Calculated properties

isolated F adatom on Ni(111) by RPBE → d<sub>min</sub>(adatom–Ni) at the lowest-energy adsorption site 2.08 angstrom, height above the topmost atom of the clean surface at the most stable adsorption site 1.49 angstrom, net Bader charge at the lowest-energy adsorption site -0.67 e, absolute Hirshfeld spin moment of the adatom at its most stable site 0.08 Bohr magnetons, energy in the hcp hollow less that in the fcc hollow 0.096 eV
In<sub>2</sub>O<sub>3</sub>(111) (bixbyite phase, fluorinated, 3.4 μ-F/nm²) + 1.1 adsorbed HF/nm², periodic surface cell, 1.78 nm² in area by HSE06//r2SCAN+rVV10 (remark: a rebuilt layer, which a real surface needn't reach) → change in vacuum level on surface modification, aligned to the potential in the slab interior -0.02 eV
third intermediate in the aqueous cleavage of the Si-O bond of Si(OH)F2-OSiH3 (a cluster model of SiO2) by two HF, 3 further explicit waters, etchant at 1 mol/L, its parts already together, associative path; at this point: adduct by B3LYP-D4/C-PCM (remark: a structure keeps a stray imaginary mode) → length of the Si–O bond to the leaving group 1.661 angstrom
bare Ir(111), Cl atom (bonded to 3 Ir of the surface) of reacted HCl (split into Cl (on Ir) and H (on Ir)), coverage 0.98 per nm² by RPBE ΔSCF on r2SCAN+rVV10 geometries (remark: other products may be lower) → Cl 2p3/2 core-level binding energy relative to E<sub>F</sub> (calibrated against one experimental peak) 198.89 eV
amorphous Ta<sub>2</sub>O<sub>5</sub> surface of 4.7 OH/nm² carrying the O-MoF<sub>5</sub>* product of the MoF<sub>6</sub> step O-H* + MoF<sub>6</sub> → O-MoF<sub>5</sub>* + HF, reaction MoF5* + H2 → MoHF4* + HF, cell footprint 1.27 nm², gas pressure set to 10 Pa by transition-state theory on optB88-vdW//r2SCAN+rVV10 (remark: not checked against measurements; a lower path may exist; one patch of a glass that a learned potential made; the precursor's own reaction is doubtful; the slab has a lower form) → E<sub>a</sub>(from adsorbed state, 250 °C) in the Arrhenius rate law 1.48 eV, log10[k(250 °C)/s⁻¹] for the adsorbed precursor state reacting -4.4, log10 of the rate constant of the reverse reaction in s⁻¹ at 250 °C 9.9, log10 of the reaction probability at 250 °C -17.2
an isolated pair of neutral Zn and Pb atoms, lowest electronic state found, spin-unrestricted by scalar-relativistic PBE0 (remark: unlike r2SCAN's) → number of excess majority-spin electrons at a distance of 0.35 Å 4
a-SiO<sub>2</sub> (4.1 OH/nm²), (diethylamino)trimethylsilane adsorbed, 1.45 nm² of surface per supercell by transition-state theory on r2SCAN+rVV10 (remark: not checked against measurements; one patch of a glass that a learned potential made; the slab has a lower form) → E<sub>a</sub>(molecular desorption, 250 °C) in the Arrhenius rate law 0.98 eV, log10(A<sub>des</sub> / s⁻¹) for molecular desorption at 250 °C 18.8, base-10 logarithm of the rate constant for desorption of the intact molecule in s⁻¹ at 150 °C 7.2, base-10 logarithm of the rate constant for desorption of the intact molecule in s⁻¹ at 250 °C 9.4, base-10 logarithm of the rate constant for desorption of the intact molecule in s⁻¹ at 350 °C 10.9, base-10 logarithm of the rate constant for desorption of the intact molecule in s⁻¹ at 450 °C 12.0
(100)-oriented silicon (2x1 reconstruction, each dimer atom passivated by one hydrogen atom), ordered monolayer of the alkene C12H7F17 (Si-H* + R-CH=CH2 → Si-CH2CH2R*, R = 1H,1H,2H,2H-perfluorodecyl) by optB88-vdW on rev-vdW-DF2 geometries (remark: this kind of calculation missed its lab check) → optimal packing density in terms of energy per molecule, comparing 2.26 and 3.38 3.38 molecules/nm²
fluorine-doped silicate glass (SiOF) with 7 at% F (Si<sub>36</sub>F<sub>8</sub>O<sub>68</sub> supercell), one H2 molecule, at the saddle point of the hop through one cell's limiting aperture, a ring window of 8 Si and 8 O atoms, centered 2.4 Å from the closest atom of the undeformed glass, nearest contact H–O 2.51 Å by r2SCAN+rVV10 (remark: the glass is a bond-switching model) → highest harmonic eigenfrequency of the guest with the glass immobilised 4430 cm⁻¹, harmonic wavenumber ν̃ of the 2nd highest guest mode in a rigid glass matrix 560 cm⁻¹, rigid-host harmonic frequency ω of guest mode 3 (in descending order of frequency) 250 cm⁻¹, 4th highest harmonic frequency from the guest-only partial Hessian 210 cm⁻¹
bare TiN(100), reaction MoO2Cl2 → MoO2Cl* + Cl* at a full inhibitor layer of 1,2,4-triazole (bound by triazole → C2H2N3* + ½ H2; 5.6 per nm²), 1.78 nm² cell, gas at 10 Pa by transition-state theory on rev-vdW-DF2//r2SCAN+rVV10 (remark: not checked against measurements; its electronic state is in doubt; with estimated vibrations) → E<sub>a</sub>(from adsorbed state, 400 °C) in the Arrhenius rate law 1.98 eV, log10[k(400 °C)/s⁻¹] for the adsorbed precursor state reacting -1.6, log10 of the forward rate per site in s⁻¹ at 400 °C, ignoring the reverse reaction -10.8
AlMe2Cl adsorbed on fluorinated anatase TiO2(101), with 5.2 terminal F and 5.2 bridging F per nm², non-dissociative adsorption, θ = 0.86 nm⁻² by r2SCAN+rVV10 (remark: a bond of the surface opens) → adsorption-induced deformation energy of the surface 2.70 eV, adsorbate distortion energy 0.88 eV, adsorbate-slab interaction energy, excluding deformation energies -4.43 eV, nonlocal vdW term of the adsorption energy -0.35 eV
Cu3Ti-type Cu<sub>3</sub>Sn, r2SCAN cell and atomic positions, with b > c > a by HSE06 + Boltzmann transport with a constant mean free path (remark: not checked against measurements) → [ρ(B) − ρ(0)]/ρ(0) (orbital, B ⊥ J, mean of three axes, Bλ = 100 T nm) 2.4 %, [ρ(B) − ρ(0)]/ρ(0) (orbital, B ⊥ J, mean of three axes, Bλ = 1000 T nm) 46 %, orbital LMR at B × MFP = 100 T nm (mean of three axes) 1.1 %, orbital LMR at B × MFP = 1000 T nm (mean of three axes) 22 %